Computed values

the surface reaction Ru(PF₃)₅_ads → Ru(PF₃)₄_ads + PF₃_ads on Ru(0001) with a N precoverage of 3.8 × 10¹⁴ atoms/cm² (A = 1.59 nm²) was studied in r²SCAN+rVV10//rev-vdW-DF2 (remark: the same calculation in rev-vdW-DF2 missed its lab check on clean surfaces' barriers; the barrier may be too high, as the path starts above the reactants' lowest state; the clean surface's cell may differ in width; the clean surface's value is doubtful; further bonds break past the saddle), where its transition-state destabilization relative to the clean surface, both energies referenced to the gas (positive = less stable) equals 0.66 eV.